Calculated properties

compound & functional & remark & result \\
\hline
single Ru adatom on one layer of pseudomorphic Au on W(110) & DFT (PBEsol) & not checked against measurements; the added element's arrangement is assumed & hopping diffusion barrier in the easiest direction 0.529 eV; barrier for exchange with a surface atom 0.687 eV \\
one adsorbed Zn atom on the bare (100) surface of TiN & r²SCAN+rVV10 & this method missed its lab check on barriers; the program warned about an electronic state & hopping diffusion barrier in the easiest direction 0.035 eV \\
single W adatom on a MoS$_{2}$ monolayer & HSE06//r²SCAN+rVV10 & the same calculation in r2SCAN+rVV10 missed its lab check on barriers; the adatom is metastable, as it's lower once it enters or rearranges the surface; it may sink or react before it hops; assumes that the spin changes freely along the path & hopping diffusion barrier in the easiest direction 0.439 eV \\
Ti adatom on Mo(100) & RPBE & the same calculation in r2SCAN+rVV10 missed its lab check on barriers & hopping diffusion barrier in the easiest direction 0.800 eV \\
Ru on Co(0001)-supported pseudomorphic bilayer Ni (one adatom) & r²SCAN+rVV10 & not checked against measurements; the added element's arrangement is assumed & hopping diffusion barrier in the easiest direction 0.082 eV \\
a single Ru adatom on two layers of pseudomorphic Ru on Pt(111) & r²SCAN+rVV10 & not checked against measurements; the added element's arrangement is assumed & hopping diffusion barrier in the easiest direction 0.589 eV \\
single Mo atom adsorbed on Si(111) with a monolayer of Cl (one atop each top-layer Si atom) & DFT (PBEsol) & the same calculation in r2SCAN+rVV10 missed its lab check on barriers; it has partly or wholly broken a bond of the surface; assumes that the spin changes freely along the path & hopping diffusion barrier in the easiest direction 1.345 eV \\
single adatom of Mo on Ta(110) with one quarter of its top-layer sites taken by Pb & RPBE & not checked against measurements; the adatom is metastable, as it's lower once it enters or rearranges the surface; the added element's arrangement is assumed & hopping diffusion barrier in the easiest direction 1.241 eV; barrier for exchange with a surface atom 0.572 eV \\
a single H adatom on Cu(111) & RPBE & the same calculation in r2SCAN+rVV10 missed its lab check on barriers & hopping diffusion barrier in the easiest direction 0.124 eV \\
single Cu atom adsorbed on the Ru(0001) surface at 1/4 ML S coverage & DFT (PBEsol) & not checked against measurements; the added element's arrangement is assumed & hopping diffusion barrier in the easiest direction 0.220 eV \\
Cu adatom on Ir(111) & RPBE & the same calculation in r2SCAN+rVV10 missed its lab check on barriers & hopping diffusion barrier in the easiest direction 0.135 eV \\
Mo on Rh(111)-supported pseudomorphic bilayer Cu (one adatom) & RPBE & not checked against measurements; the adatom is metastable, as it's lower once it enters or rearranges the surface; functionals disagree on its spin; the added element's arrangement is assumed & hopping diffusion barrier in the easiest direction 0.005 eV \\
single H adatom on a WSe$_{2}$ monolayer & DFT (PBEsol) & the same calculation in r2SCAN+rVV10 missed its lab check on barriers & hopping diffusion barrier in the easiest direction 1.241 eV \\
individual titanium atom on otherwise adsorbate-free W$_{2}$N(001) with a tetragonal β-Mo$_{2}$N-type lattice & r²SCAN+rVV10 & this method missed its lab check on barriers; the adatom is metastable, as it's lower once it enters or rearranges the surface; the slab's magnetism may be an artefact; the surface is metastable, as it has a lower form & hopping diffusion barrier in the easiest direction 0.973 eV \\
a single Au adatom on Ni(111) & RPBE & the same calculation in r2SCAN+rVV10 missed its lab check on barriers & hopping diffusion barrier in the easiest direction 0.077 eV \\